| formula | system | functional | ionization potential (IP) [eV] |
|---|---|---|---|
| TiHf2S5Se | freestanding sheet | r²SCAN | 6.32 |